Computed values

CsFeF4 in P4/mmm / r²SCANh / largest atomic moment: 4.02 μB / magnetisation: 0.00 T / lead of parallel spins over the best other order: -112 meV per magnetic atom